HSE06 run on C vacancy near the interface of SiO2 on 4H-SiC(11-20), 0.8 Å into the 4H-SiC from interface 2, at a site bonded to 1 O + 3 Si (remark: one site in one model; a metastable level; the defect moves or rebonds away from this site; includes a wider rearrangement of the stack; this method missed its lab check; includes rebonding) finished: E_opt(+1 → 0) above EV of 4H-SiC = 3.41 eV, E(q = 0, geometry of q = +1) − E(q = 0, relaxed geometry) = 1.40 eV, E_opt(0 → +1) above EV of 4H-SiC = 0.10 eV, E(q = +1, geometry of q = 0) − E(q = +1, relaxed geometry) = 1.91 eV, offset ΔQ of the potential energy minima in the configuration coordinate diagram, +1/0 = 8.2 amu^½ Å